Computed values

With r2SCAN, we obtain for V5Se4(101) surface [I4/m] (t_film = 9.2 Å) a minimum distance between any two atoms of 2.342 Å. Calculations on Sn2Au2PdSb2 [C2/m] with r2SCAN yield a minimum distance between any two atoms of 2.717 Å. With r2SCAN, we obtain for Ga2AlNAs2 [Cm] a minimum distance between any two atoms of 1.878 Å. Calculations on Sn2Au3Ge2 [C2/m] with r2SCAN yield a minimum distance between any two atoms of 2.493 Å. Calculations on Ag7Au4Sb [C2/m] with r2SCAN yield a minimum distance between any two atoms of 2.872 Å. Calculations on Ru6Ta5Zr [P2/m] with r2SCAN yield a minimum distance between any two atoms of 2.663 Å. With r2SCAN, we obtain for LaCoC [P21/c] a minimum distance between any two atoms of 1.881 Å. With r2SCAN, we obtain for Ni3Pt4W2 [C2/m] a minimum distance between any two atoms of 2.552 Å. Calculations on MoTi5C6 [C2/m] with r2SCAN yield a minimum distance between any two atoms of 2.155 Å. With r2SCAN, we obtain for Au5Ta [C2/m] a minimum distance between any two atoms of 2.824 Å. With PBEsol, we obtain for Al4Cu2Ag(100) surface [I4mm] (t_film = 6.9 Å) a minimum distance between any two atoms of 2.380 Å. Calculations on GaZnAgS3 [Cm] with HSE06 yield a minimum distance between any two atoms of 2.229 Å. With r2SCAN, we obtain for In2CuSe3Cl [Cm] a minimum distance between any two atoms of 2.374 Å. With HSE06, we obtain for WSrBa2O6 [C2/m] a minimum distance between any two atoms of 1.921 Å. Calculations on Al2Ge2O7 [C2/c] with r2SCAN yield a minimum distance between any two atoms of 1.708 Å. Calculations on Ga2Pt7Ba3 [C2/m] with r2SCAN yield a minimum distance between any two atoms of 2.525 Å. Calculations on CaTa2O6 [C2/m] with HSE06 yield a minimum distance between any two atoms of 1.810 Å. With r2SCAN, we obtain for Ga2Pt4Ca3 [C2/m] a minimum distance between any two atoms of 2.498 Å. Calculations on La2ScInO6 [P21/c] with PBEsol yield a minimum distance between any two atoms of 2.093 Å. Calculations on Cu4Al [P21/m] with r2SCAN yield a minimum distance between any two atoms of 2.541 Å. With r2SCAN, we obtain for Co2La2Mg3 [C2/m] a minimum distance between any two atoms of 2.240 Å. With PBEsol, we obtain for AuAsTe [C2/m] a minimum distance between any two atoms of 2.510 Å. Calculations on TaInBaO5 [C2/c] with HSE06 yield a minimum distance between any two atoms of 1.978 Å. Calculations on PtNi2F8 [C2/m] with HSE06 (remark: not the ground state) yield a minimum distance between any two atoms of 1.929 Å. With PBEsol, we obtain for Nb8W2Mo [C2/m] a minimum distance between any two atoms of 2.756 Å. Calculations on Ga2Au8Sb [C2/m] with PBEsol yield a minimum distance between any two atoms of 2.608 Å. Calculations on europium diiodide (EuI2) [P2_1/c] with PBEsol yield a minimum distance between any two atoms of 3.202 Å. Calculations on KGeF2Cl [P2_1/m] with HSE06 yield a minimum distance between any two atoms of 1.829 Å. With PBEsol, we obtain for Ag2Ca3Ge4 [C2/m] a minimum distance between any two atoms of 2.528 Å. Calculations on GaWSrO5 [C2/c] with r2SCAN yield a minimum distance between any two atoms of 1.839 Å. With HSE06, we obtain for Zr3Ba2O8 [C2/m] a minimum distance between any two atoms of 2.053 Å. With HSE06, we obtain for Ga2NP [Cm] a minimum distance between any two atoms of 1.953 Å.